Calculations on Zn on Ga's site next to interstitial H in wurtzite GaN [P63mc] (charge 0, C3v symmetry) with RPBE at r2SCAN's lattice yield a H–N bond length at the defect of 1.017 Å.